Computed values

MgHfZr2N4 (space group P2/m) was studied in r²SCAN, where its interband ε2 (3 eV) equals 1.4 and its interband ε2 (5 eV) equals 3.3.
Within r²SCAN, Rh4CuGa3 (space group Pmmm) is found to have an interband ε2 (0.5 eV) of 44, an interband ε2 (0.75 eV) of 30, an interband ε2 (1 eV) of 27, an interband ε2 (1.25 eV) of 24, an interband ε2 (1.5 eV) of 24 and an interband ε2 (2 eV) of 20.
CoPd5P (space group P4/mmm) was studied in r²SCAN, where its interband ε2 (3 eV) equals 14 and its interband ε2 (5 eV) equals 4.9.
Within r²SCAN, MgHf3Pd12 (space group P4/mmm) is found to have an interband ε2 (0.5 eV) of 31, an interband ε2 (0.75 eV) of 13, an interband ε2 (1 eV) of 6.6, an interband ε2 (1.25 eV) of 9.1, an interband ε2 (1.5 eV) of 14 and an interband ε2 (2 eV) of 32.
V4CuGaC2 (space group P-6m2) was studied in r²SCAN, where its interband ε2 (0.5 eV) equals 66, its interband ε2 (0.75 eV) equals 71, its interband ε2 (1 eV) equals 38, its interband ε2 (1.25 eV) equals 29, its interband ε2 (1.5 eV) equals 26 and its interband ε2 (2 eV) equals 17.
Within r²SCAN, Ca3LaZn4 (space group P4/mmm) is found to have an interband ε2 (0.5 eV) of 86, an interband ε2 (0.75 eV) of 59, an interband ε2 (1 eV) of 26, an interband ε2 (1.25 eV) of 17, an interband ε2 (1.5 eV) of 15 and an interband ε2 (2 eV) of 16.
MgZn2Al3 (space group Immm) was studied in r²SCAN, where its interband ε2 (3 eV) equals 14 and its interband ε2 (5 eV) equals 2.2.
Zr6Zn5Al (space group Immm) was studied in r²SCAN, where its interband ε2 (0.5 eV) equals 30, its interband ε2 (0.75 eV) equals 31, its interband ε2 (1 eV) equals 25, its interband ε2 (1.25 eV) equals 23, its interband ε2 (1.5 eV) equals 23 and its interband ε2 (2 eV) equals 30.
Within r²SCAN, Ti3Ru4Al (space group I4/mmm) is found to have an interband ε2 (3 eV) of 29 and an interband ε2 (5 eV) of 12.
Sr6PS2Br3 (space group C2/m) was studied in r²SCAN+rVV10, where its interband ε2 (3 eV) equals 1.8 and its interband ε2 (5 eV) equals 2.9.
Cu5GeP (space group P4/mmm) was studied in r²SCAN, where its interband ε2 (3 eV) equals 15 and its interband ε2 (5 eV) equals 7.7.
Within r²SCAN, Ta5CrFe4 (space group P4/mmm) is found to have an interband ε2 (3 eV) of 21 and an interband ε2 (5 eV) of 15.